Computed values

## Zr<sub>4</sub>AsSe<sub>3</sub>S<sub>2</sub> (#12)
LDA results
remark: doubtful: it includes the strain energy of another functional's geometry
enthalpy of mixing ΔH<sub>mix</sub> from the C2/m end members Zr<sub>4</sub>AsSe<sub>5</sub> and Zr<sub>4</sub>AsS<sub>5</sub>: -3.809 meV per atom

## Zr<sub>4</sub>AsSe<sub>2</sub>S<sub>3</sub> (#12)
HSE06 results
remark: doubtful: it includes the strain energy of another functional's geometry
enthalpy of mixing ΔH<sub>mix</sub> from the C2/m end members Zr<sub>4</sub>AsSe<sub>5</sub> and Zr<sub>4</sub>AsS<sub>5</sub>: -6.253 meV per atom